Calculated properties

PBEsol predicts that Ti3NbNi2 (#42) has a N(E) within ~0.2 eV of EF of 1.143 states/eV per atom, a GH of 38.38 GPa, a VRH Young's modulus of 106.9 GPa, a polycrystalline Poisson's ratio ν (Hill average) of 0.393, a speed of sound (longitudinal, polycrystalline) of 5.680 km s⁻¹ and a transverse elastic wave velocity in the polycrystal of 2.384 km s⁻¹.
r²SCAN predicts that H2HgF4 (C2/m) (remark: doubtful: it includes the strain energy of another functional's geometry) has an enthalpy of formation of -1.61 eV/atom.
r²SCAN gives MnAl2 (#123) (on the lattice of MnGa2) (remark: without LO-TO splitting) a highest-frequency Γ mode without LO–TO splitting of 375 cm⁻¹.
PET-MAD-S 1.6 (machine-learned potential) predicts that ordered BeCdS0.5Te1.5 (#25) has an average volume per atom of 26.0 Å3/atom.
HSE06 predicts that CaAuCuGe2 (#119) has a lowest optical phonon frequency at Γ (imaginary shown as negative) of 41.19 cm⁻¹.
HLE17 gives ordered Mg0.2Cd0.4Zn0.4O (#160) a calculated direct band gap of 1.470 eV.
PBEsol gives CuGaC4N4 (#215) (+0.75% uniaxial strain along [111]) a low-frequency dielectric constant of 3.4.
AM05 predicts that ordered NaGaTe0.5Se1.5 (#5) has an enthalpy of formation of -0.77 eV/atom.